DFT results

Formula, Space group, System, Method, Remark, Result
monoclinic hafnium oxide, -, "C_O-Si_Hf, charge +1, spin 1/2, on the O site with 4 Hf at a mean 2.20 Å, about C1 symmetry, nucleus: C with 1 O at 1.44 Å, 1 Si at 1.85 Å and 2 Hf at 2.37 to 2.75 Å, part of the defect and with the most spin", PBEsol on HSE06 geometries, this charge is never the stable one, isotropic ¹³C hyperfine coupling constant 78.9 MHz; dipolar ¹³C hyperfine coupling constant T (A∥ = a_iso + 2T) 62.9 MHz; net spin within the atom's Voronoi cell 0.677 electrons
C, Fd-3m, "vacancy of C, charge -2, spin 1, about C3v symmetry, nucleus: C with 4 C at 1.49 to 1.55 Å, 1.49 Å from the atom with the most spin, mean of 3 alike", r2SCAN on HSE06 geometries, in a test radical the isotropic part was over 25% off the all-electron value, isotropic ¹³C hyperfine coupling constant -10.2 MHz; dipolar ¹³C hyperfine coupling constant T (A∥ = a_iso + 2T) 0.70 MHz
4H-silicon carbide, "P6_3mc, no. 186", "V_Si-O_i, 4H polytype, charge -1, spin 1/2, on the hexagonal site of Si, about Cs symmetry, nucleus: C with 3 Si at 1.79 Å, 3.45 Å from the atom with the most spin", PBEsol on HSE06 geometries, -, isotropic ¹³C hyperfine coupling constant 51.5 MHz; dipolar ¹³C hyperfine coupling constant T (A∥ = a_iso + 2T) 12.7 MHz; net spin within the atom's Voronoi cell 0.145 electrons
sapphire (alumina), -, "C_O, charge +3, spin 1/2, about C1 symmetry, nucleus: C with 2 O at 1.41 to 1.43 Å and 2 Al at 2.16 to 2.18 Å, part of the defect and with the most spin", r2SCAN on HSE06 geometries, in a test radical the isotropic part was over 25% off the all-electron value, isotropic ¹³C hyperfine coupling constant 174 MHz; dipolar ¹³C hyperfine coupling constant T (A∥ = a_iso + 2T) 75.0 MHz
disilicon dinitride oxide (Si2N2O), "Cmc2_1, no. 36", "C_N-C_N, charge +1, spin 1/2, about C1 symmetry, nucleus: C with 3 Si at 1.84 to 1.86 Å, part of the defect, 2.68 Å from the atom with the most spin", r2SCAN on HSE06 geometries, this charge is never the stable one; in a test radical the isotropic part was over 25% off the all-electron value, isotropic ¹³C hyperfine coupling constant 41.9 MHz; dipolar ¹³C hyperfine coupling constant T (A∥ = a_iso + 2T) 20.8 MHz
α-quartz silica, -, "C_O-C_O, charge +1, spin 1/2, about C1 symmetry, nucleus: C with 1 C at 1.30 Å and 2 Si at 1.82 to 1.88 Å, part of the defect, 1.3 Å from the atom with the most spin", r2SCAN on HSE06 geometries, this charge is never the stable one; in a test radical the isotropic part was over 25% off the all-electron value, isotropic ¹³C hyperfine coupling constant -4.11 MHz; dipolar ¹³C hyperfine coupling constant T (A∥ = a_iso + 2T) 24.4 MHz